Calculated properties

## an O vacancy in amorphous In-Ga-Zn oxide (In:Ga:Zn = 1:4:1), 174-atom sample no. 4
r2SCAN meta-GGA results
remark: a learned potential made the glass; not checked against measurements
average energy across every O site after local relaxation only, relative to the most stable form found, +2 charge state: 1.65 eV
site-to-site standard deviation of the energy across all O sites, charge state +2, local relaxation only: 0.80 eV

## interstitial hydrogen in amorphous indium gallium zinc oxide (In:Ga:Zn = 3:1:1), 168-atom supercell, sample 3
r2SCAN meta-GGA results
remark: a learned potential made the glass; not checked against measurements
⟨E⟩ over all O sites minus E of the most stable configuration found, charge state +1: 0.77 eV
σE over all O sites, q = +1: 0.39 eV

## interstitial H in amorphous In-Ga-Zn oxide (In:Ga:Zn = 5:1:6), 162-atom sample no. 3
r2SCAN meta-GGA results
remark: a learned potential made the glass; not checked against measurements
⟨E⟩ over all O sites minus E of the most stable configuration found, charge state +1: 0.93 eV
σE over all O sites, q = +1: 0.40 eV

## oxygen vacancy (V_O) in amorphous indium zinc oxide with In:Zn = 2:1, 168-atom supercell, sample 3
r2SCAN meta-GGA results
remark: a learned potential made the glass; not checked against measurements
average energy across every O site after local relaxation only, relative to the most stable form found, +2 charge state: 1.31 eV
site-to-site standard deviation of the energy across all O sites, charge state +2, local relaxation only: 0.55 eV

## interstitial H in non-crystalline Ga-Zn oxide of metal ratio Ga:Zn = 1:1, 162-atom supercell, sample 8
r2SCAN meta-GGA results
remark: a learned potential made the glass; not checked against measurements
⟨E⟩ over all O sites minus E of the most stable configuration found, charge state +1: 0.83 eV
σE over all O sites, q = +1: 0.42 eV

## interstitial hydrogen in amorphous indium gallium zinc oxide (In:Ga:Zn = 3:1:2), 168-atom supercell, sample 7
r2SCAN meta-GGA results
remark: a learned potential made the glass; not checked against measurements
⟨E⟩ over all O sites minus E of the most stable configuration found, charge state +1: 0.81 eV
σE over all O sites, q = +1: 0.31 eV

## oxygen vacancy (V_O) in amorphous indium zinc oxide with In:Zn = 1:5, 150-atom supercell, sample 1
r2SCAN meta-GGA results
remark: a learned potential made the glass; not checked against measurements
average energy across every O site after local relaxation only, relative to the most stable form found, +2 charge state: 1.45 eV
site-to-site standard deviation of the energy across all O sites, charge state +2, local relaxation only: 0.49 eV

## interstitial H in amorphous Ga2O3, 180-atom sample no. 4
r2SCAN meta-GGA results
remark: a learned potential made the glass; not checked against measurements
⟨E⟩ over all O sites minus E of the most stable configuration found, charge state +1: 0.73 eV
σE over all O sites, q = +1: 0.41 eV

## interstitial hydrogen in low-density amorphous InGaZnO4 (5.53 g/cm³), 168-atom supercell, sample 8
r2SCAN meta-GGA results
remark: a learned potential made the glass; not checked against measurements
⟨E⟩ over all O sites minus E of the most stable configuration found, charge state +1: 0.95 eV
σE over all O sites, q = +1: 0.40 eV

## an O vacancy in amorphous In-Ga oxide (In:Ga = 2:1), 180-atom sample no. 5
r2SCAN meta-GGA results
remark: a learned potential made the glass; not checked against measurements
average energy across every O site after local relaxation only, relative to the most stable form found, +2 charge state: 1.66 eV
site-to-site standard deviation of the energy across all O sites, charge state +2, local relaxation only: 0.80 eV

## interstitial H in amorphous In-Ga-Zn oxide (In:Ga:Zn = 10:1:1), 177-atom sample no. 3
r2SCAN meta-GGA results
remark: a learned potential made the glass; not checked against measurements
⟨E⟩ over all O sites minus E of the most stable configuration found, charge state +1: 0.85 eV
σE over all O sites, q = +1: 0.37 eV

## an O vacancy in amorphous In-Ga-Zn oxide (In:Ga:Zn = 2:1:2), 161-atom sample no. 1
r2SCAN meta-GGA results
remark: a learned potential made the glass; not checked against measurements
average energy across every O site after local relaxation only, relative to the most stable form found, +2 charge state: 1.52 eV
site-to-site standard deviation of the energy across all O sites, charge state +2, local relaxation only: 0.70 eV